## CrCsSO6 (No. 149)
mBEEF results
electron effective mass: 1.97 m_0

## Mg2Hg3ZnS6 (P3m1), at 2 GPa
HSE results
electron effective mass: 0.16 m_0

## C12H8AuN5O3 (No. 5)
r²SCAN+D3(BJ) results
electron effective mass: 3.91 m_0

## C28H30O2S2 (No. 2), under 3 GPa
r²SCAN+D3(BJ) results
electron effective mass: 1.12 m_0

## Al3BP4 (R3m)
GGA-PBEsol results
electron effective mass: 0.35 m_0

## Hf3S4Se2, 2D sheet
r²SCAN results
remark: doubtful
electron effective mass: 0.38 m_0

## wolframite indium tantalate
r²SCAN results
electron effective mass: 1.05 m_0

## Yb2CN2Cl2 (C2/m)
HSE results
electron effective mass: 0.95 m_0

## Lu3AlO6 (Cmc21), +3.6% biaxial strain in the (100) plane, other dimensions held
GGA-PBEsol results
electron effective mass: 0.35 m_0

## Ni2PbF6 (No. 162)
MS-PBEl results
remark: doubtful
electron effective mass: 2.31 m_0

## CaO2 (calcium peroxide) (No. 33)
GGA-PBEsol results
remark: doubtful
electron effective mass: 1.94 m_0

## TiHfYKO6 (No. 216), under 8 GPa
MS1 results
electron effective mass: 0.52 m_0

## Cd5Hg2S7 (R3m)
r²SCAN results
electron effective mass: 0.10 m_0

## La2SiO5 (lanthanum oxyorthosilicate) (No. 15)
HSE12s results
electron effective mass: 0.68 m_0

## AlScY2N4 (No. 47)
r²SCAN+rVV10 results
remark: doubtful
electron effective mass: 0.28 m_0

## Al2Ga2ZnMgO8 (No. 44), under biaxial strain of -1.5% in the (001) plane, other dimensions fixed
r²SCAN results
electron effective mass: 0.33 m_0